Computed values

interstitial H near the interface of SiO2 on the polar faces of 4H-SiC (model 3), 1.2 Å into the amorphous SiO2 from interface 1, the Si face, (0001), of 4H-SiC against SiO2, bonded to 1 C at charge +1, bonded to 1 Si at charge -1 by HISS (remark: one site in one model; shallow levels aren't counted) → stable charge state at the VBM of 4H-SiC 1 e, stable charge state for E_F at the 4H-SiC conduction band minimum -1 e